Calculated properties

CrIr2Zn [#123]
functional: PET-OMat-S (machine-learned potential)
K_0: 230 GPa

MgNi2Al [#123]
functional: DFT (PBEsol)
K_0: 122 GPa

Zr6C3N [#5]
functional: DFT (r2SCAN)
K_0: 170 GPa

tricalcium aluminate [#139]
functional: SevenNet-0+D3(BJ) (machine-learned potential)
K_0: 130 GPa

Ti4Fe [#87]
functional: MACE-MPA-0 (machine-learned potential)
K_0: 132 GPa

CaMgYZn [#216]
functional: DFT (PBEsol)
K_0: 42 GPa

Sc6Ga2O [Fm-3m]
functional: hybrid DFT (HSE06)
K_0: 86 GPa

ordered Ga0.5Al0.5Te0.125Se0.375S0.5 [#156]
functional: PET-OMat-S+D3(BJ) (machine-learned potential)
K_0: 30 GPa

ZrAuGa [#216]
functional: N12
K_0: 125 GPa

Ti3Zn2Ga [#65]
functional: MACE-MPA-0 (machine-learned potential)
K_0: 122 GPa

LiBC [P-6m2]
functional: DFT (PBEsol)
K_0: 156 GPa

WSi4C5 [#160]
functional: PET-MAD-S 1.6 (machine-learned potential)
K_0: 219 GPa